formula	space group	case	method	work function Φ [eV]
AgCu2La2(041) surface	Cmmm, No. 65	-	r²SCAN	2.95
Ca2Al7	R-3m	(01-18) surface	r²SCAN	3.54
ScZrSb	I4/mmm	(001) surface	r²SCAN	2.80
FeZr6Te2(10-10) surface	P-62m, No. 189	-	r²SCAN	3.52
GaIrLa2(10-2) surface	P21/m, No. 11	-	r2SCAN+rVV10	2.92
Hf2CdN3(203) surface	Pnma, No. 62	-	r²SCAN	2.94
Ca3PdCu	P21/m	(001) surface	r²SCAN	2.78
Fe3Sn4	C2/m	(20-1) surface	RPBE	4.06
V5TaC3(111) surface	C2/m, No. 12	-	r²SCAN	4.27
orthorhombic SnAg3(021) surface	-	-	PBEsol	4.43
Al5Pd2Ac(121) surface	Immm, No. 71	-	r²SCAN	4.01
Co5MgSc12(110) surface	Immm, No. 71	-	r²SCAN	3.24
Hf3NiGe3	C2/m	(113) surface, no spin	r²SCAN	4.45
Rh2Y5Te2(100) surface	Cmce, No. 64	-	r²SCAN	3.74
V5Si3	I4/mcm	(112) surface	r²SCAN	3.90
LaRh3Ge2	P6/mmm	(20-21) surface	r2SCAN+rVV10	4.05